Computed values

When an O atom (bonded to 1 In, 1 Ga and 1 Zn at 1.85 to 2.03 Å) in amorphous phase of InGaZnO<sub>4</sub> (270 K/ps quench) (defect-free quenched configuration #1) is calculated with LAK on r2SCAN geometries (remark: such values missed their lab check; a learned potential made the glass), the quadrupole coupling C_Q of ¹⁷O is 3.90 MHz.